Calculated properties

MoGeSi (I4mm, #107); r2SCAN; crystal density: 7.672 g/cm3; average distance from each atom to its closest neighbor: 2.615 Å; lattice constant a: 3.260 Å; c: 8.009 Å; ⟨d⟩ from the Mo site to its 12 NNs: 2.759 Å
Mg5InZn (P4/mmm); r2SCAN; crystal density: 3.237 g/cm3; average distance from each atom to its closest neighbor: 2.870 Å; lattice constant a: 4.548 Å; c: 7.484 Å; ⟨d⟩ from the Zn site to its 8 NNs: 2.758 Å